Hf₂Zr₃MoN₆ (Cm) | PET-OMat-S (machine-learned potential) | bulk modulus B_0 250 GPa
ordered In₀.₇₅Al₀.₂₅N (P3m1) | PBE | bulk modulus B_0 127 GPa
Lu₄AlNbO₁₀ (Cc) | MACE-MPA-0 (machine-learned potential) | bulk modulus B_0 89 GPa
NaH₂Sb₃O₉ (P-1) | SevenNet-l3i5 (machine-learned potential) | bulk modulus B_0 31 GPa
InGaPSb (P3m1) | PET-OMAD-S (machine-learned potential) | bulk modulus B_0 54 GPa
ordered CdS₀.₅Se₀.₅ (P3m1) | LDA | bulk modulus B_0 64 GPa
CdGa2S4 (Fd-3m) | LDA | bulk modulus B_0 87 GPa
rock-salt InTe | PBEsol | bulk modulus B_0 49 GPa [experiment: bulk modulus 69.7 GPa (6-coordinate)]
CuAl₃ (Pm-3m) | LDA | bulk modulus B_0 105 GPa
Pt₃Li (Pm-3m) | PW91 | bulk modulus B_0 184 GPa
LaSc₂AlN₄ (P2/m) | PBE | bulk modulus B_0 159 GPa
Th2N2Se (I4/mmm) | SevenNet-0+D3(BJ) (machine-learned potential) | bulk modulus B_0 89 GPa